First-principles data

Crystal & Space group & Functional & Remark & Result \\
\hline
monoclinic SrFeTeO$_6$ & C2 & r²SCAN+U & - & C46 -19.4 GPa \\
tetragonal Co$_4$Rh$_3$ & I4/mmm & DFT-r2SCAN & - & formation energy from the elements 0.04 eV/atom \\
monoclinic Cu$_2$CoSiO$_5$ & C2/m & r²SCAN+U & - & bulk modulus B 126 GPa \\
orthorhombic PdF$_4$ & Fdd2 & GW (G0W0 from r²SCAN) & - & theoretical VBM–CBM gap 3.35 eV \\
YTe2 & P4/nmm & r²SCAN+rVV10 & - & imaginary dielectric function ε$_2$ (interband only) at 3 eV 11; imaginary dielectric function ε$_2$ (interband only) at 5 eV 11 \\
rhombohedral Ba$_3$Pt$_8$Au & R3m & DFT-r2SCAN & - & minimum Pt–Pt interatomic distance 2.72 Å; d$_{NN}$(Pt–Au) 3.11 Å; d$_{NN}$(Ba–Pt) 3.13 Å \\
NiPt5Ag2 & I4/mmm & DFT-r2SCAN & - & n(Ni 3d) per atom summed over filled states 8.7; occupied Ni 3d band centre relative to E$_F$ -2.16 eV; n(Pt 5d) per atom summed over filled states 9.0; occupied Pt 5d band centre relative to E$_F$ -3.24 eV; n(Ag 4d) per atom summed over filled states 9.8; occupied Ag 4d band centre relative to E$_F$ -4.42 eV \\
tetragonal HfCu$_2$Si$_2$ & I4/mmm & DFT-r2SCAN & - & bulk modulus B 160 GPa \\
Zr$_2$GeC MAX phase & - & DFT-r2SCAN & - & d$_{NN}$(Zr–C) 2.31 Å; d$_{NN}$(Zr–Ge) 2.89 Å \\
orthorhombic SrIn$_5$Ga$_2$ & Immm & DFT-r2SCAN & metallic, and in good metals electrons carry most of the heat & Pugh's ductility index (B/G) 4.14; speed of sound (longitudinal) 2.96 km/s; sound velocity v$_T$ (shear mode) 1.26 km/s; Debye velocity 1.43 km/s; Debye temperature T$_D$ 143 K; κ$_L$,min 0.35 W/mK \\
C6H6BrFeNO3S2 & P21/c & r²SCAN+rVV10 & - & principal component of the electric field gradient at the bromine site 39.7 ×10²¹ V/m²; Br-site field-gradient asymmetry parameter 0.03; magnitude of e²qQ/h at the Br site 296 MHz; highest nuclear quadrupole resonance frequency of bromine 148 MHz \\
orthorhombic Hf$_3$Co$_4$Ge$_2$Si$_2$ & Immm & DFT-r2SCAN & - & Bader volume averaged over Hf sites 13.2 Å^3; Bader volume averaged over Co sites 12.8 Å^3; Bader volume averaged over Ge sites 18.8 Å^3; Bader volume averaged over Si sites 13.5 Å^3 \\